With HSE06 hybrid DFT, we obtain for ordered Ba0.5Ca0.5AuAs0.25P0.75 (space group Cm) an energy of mixing from BaCaAu2As2 and BaCaAu2P2 in the P-3m1 structure of 2.079 meV/atom.

Calculations on ordered Sn0.25Si0.75 (space group R-3m) (-3% biaxial strain in the (0001) plane) with DFT (PBEsol) yield an energy relative to the unstrained cell of 21.00 meV/atom and a mean in-plane stress, positive in tension of -4.982 GPa.